Simulation summary

formula & symmetry & method & remark & result \\
\hline
tetragonal ordered Mg0.2Zn0.8Se & I-4, #82 & DFT-r2SCAN & no self-trapped carrier was found & E_ST(h⁺) 0.00 eV \\
Ba2In2O5 & Ima2 & DFT-r2SCAN & no self-trapped carrier was found & E_ST(h⁺) 0.00 eV \\
monoclinic In4Ge2O8(OH)F3 & Pc, #7 & DFT-r2SCAN & - & E_ST(h⁺) 0.911 eV; separation between the STH level and the top of the valence band 2.24 eV \\
BaZnOSe & Cmcm & DFT-r2SCAN & no self-trapped carrier was found & E_ST(h⁺) 0.00 eV \\
monoclinic ordered Sr1.25Ca0.75Si & Pm, #6 & DFT-r2SCAN & no self-trapped carrier was found & E_ST(h⁺) 0.00 eV \\
tetragonal ordered Cd0.5Zn0.5Te & P-4m2, #115 & r²SCAN+rVV10 & no self-trapped carrier was found & E_ST(h⁺) 0.00 eV \\
Ca4ZnO5 & R-3m & r²SCAN+rVV10 & - & E_ST(h⁺) 0.489 eV; separation between the STH level and the top of the valence band 1.42 eV \\
cadmium tin phosphide chalcopyrite & - & DFT-r2SCAN & no self-trapped carrier was found & E_ST(h⁺) 0.00 eV \\